First-principles data

- HfCrRuAl (space group F-43m), spins up-up-down-down: MN12-SX highest spin magnetic moment among all atomic sites 3.179 μ_B